Simulation summary

Crystal & Symmetry & System & experimental value & Theory & Remark & Result \\
\hline
alpha-CF4 & C2/c & - & - & QSGW with the vertex & - & bandgap Eg (QSGW + vertex) 16.79 eV; vertex-corrected QSGW direct band gap 16.85 eV \\
Mn3O2Se(1 0 0) surface & C2/c & - & - & r²SCAN & - & ionization energy 4.57 eV \\
SrZr2N2S2 & Immm & - & - & r²SCAN & - & calculated bandgap energy 2.30 eV \\
BeH7KOs & P63mc & - & - & r²SCAN & - & volumetric mass density 3.65 g cm⁻³; formation energy ΔEcp relative to the most competing phases 86 meV per atom; atomisation energy per atom 3.01 eV/atom \\
AgNO5V & P21/m & - & - & HSE06+D3 & - & calculated bandgap energy 3.16 eV \\
F5Mn2 & C2/m & - & F5Mn2 (phase not stated): density = 3.93 g/cm³ (powder, X-ray density from the cell, X-ray diffraction) & r2SCAN+U & - & volumetric mass density 3.28 g cm⁻³ \\
Fe4O12Pt3 & P63/mmc & - & - & r2SCAN+U & - & formation energy -1.10 eV/atom \\
CsI3Sr(1 0 0) surface & Pnma & - & - & r²SCAN & - & surface energy per unit area 0.17 J m⁻² \\
BeAlBO4 & Cmcm & - & - & r²SCAN & - & cell volume per atom 7.3 Å³/atom \\
GeN4Zr2 & P212121 & - & - & r²SCAN & - & calculated minimum direct energy gap 2.28 eV \\
CrO4V & Cc & - & CrO4V (CrO4V-type, Cmcm): bulk modulus = 63 GPa & r2SCAN+U & - & bulk elastic modulus 145 GPa \\
Cu2FeAlO4 & R-3m & - & - & r2SCAN+U & with a gain too small to trust & magnitude of the spin-spiral wave vector q 284 ° per nm; spin-spiral period 13 Å; angular deviation δθ from collinearity for the nearest twisted spin pair in the magnetic spiral 83 ° \\
CrNiSi2 & P21 & - & - & r²SCAN & - & cell volume per atom 11.7 Å³/atom \\
BiCo2GaO5 & Pca21 & - & - & r2SCAN+U+rVV10 & - & formation energy -1.49 eV/atom \\
Fe2OS2Sr & Pmmn & - & - & r²SCAN & - & net spin moment 0.00 μ_B/atom \\
Ba3RhNb4O15 & P4/mbm & double counting: following, bands: pbesol, kelvin: 600 & - & PBEsol+DMFT at 600 K & - & relative DMFT spectral weight of the magnetic ions at the poorer gap edge (taken as 0 for no gap or a gap set by a wide band) 0.00 % \\
CMn4Rh5 & P42/m & - & - & r²SCAN & - & volumetric mass density 9.29 g cm⁻³; formation energy ΔEcp relative to the most competing phases 131 meV per atom; atomisation energy per atom 4.98 eV/atom; density of states at the Fermi energy 0.65 per eV per atom \\
GeH3N2O3Rb5 & P-1 & - & - & B3LYP & - & net spin moment 0.00 μ_B/atom \\
CoMnSi2Zr2 & P21/m & - & - & r²SCAN & - & energy gain ΔE of the spin-spiral (SS) state vs. the lowest collinear state 0.0 meV per magnetic atom; magnitude of the spin-spiral wave vector q 0 ° per nm; angular deviation δθ from collinearity for the nearest twisted spin pair in the magnetic spiral 0.00 ° \\
Mg6N7Ti8 & P-3m1 & - & - & r²SCAN & - & bulk elastic modulus 113 GPa \\
CuFeO2 & I41/a & - & CuFeO2 (R-3m): formation enthalpy = -512.9 kJ/mol, or -1.329 eV/atom (298 K) & HSE06 & - & formation energy -1.23 eV/atom \\
Ca6Mn7NaTe14 & R-3 & - & - & r²SCAN & - & bulk elastic modulus 46 GPa \\
FeIrSiTi(1 0 0) surface & F-43m & - & - & r²SCAN & - & surface energy per unit area 2.60 J m⁻² \\
BClGeN2 & Pca21 & - & - & r2SCAN+rVV10 & - & volumetric mass density 3.29 g cm⁻³; formation energy ΔEcp relative to the most competing phases 70 meV per atom; atomisation energy per atom 5.12 eV/atom \\
GeS3 & C2221 & - & - & r2SCAN+rVV10 & - & cell volume per atom 24.1 Å³/atom \\
Ni3P3V & Pnma & - & - & r2SCAN+rVV10 & - & formation energy -0.59 eV/atom \\
Ba2CrO6Os & P63mc & - & - & r²SCAN & - & formation energy -2.42 eV/atom \\
GeSeTe & I212121 & - & - & r2SCAN+rVV10 & - & formation energy -0.15 eV/atom \\
Ca(ClO4)2 & P-3 & - & - & r²SCAN & - & G-modulus 7 GPa; elastic modulus (E) 17 GPa \\
CuP2 & P21/c & - & - & r2SCAN+rVV10 & - & G-modulus 60 GPa; elastic modulus (E) 151 GPa \\
LaF & P4/nmm & - & - & r²SCAN & - & cell volume per atom 24.7 Å³/atom \\
CuO8P2Zn2 & I4cm & - & - & HSE06 & - & calculated minimum direct energy gap 4.24 eV \\